Calculated properties

We ran r2SCAN+SOC on MoRu (space group P-3m1) and found that its mean atomic volume is 14.7 Å³ per atom.